- rhombohedral zirconium titanium sulfide ZrTi3S8 in R-3m: WC (remark: doubtful: it includes the strain energy of another functional's geometry) energy relative to the composition-weighted average of TiS2 and ZrS2 in their Fd-3m forms 7.446 meV per atom
- rhombohedral zirconium titanium sulfide Zr3TiS8 in R-3m: PET-OMAD-S (machine-learned potential) energy relative to the composition-weighted average of TiS2 and ZrS2 in their Fd-3m forms 10.65 meV per atom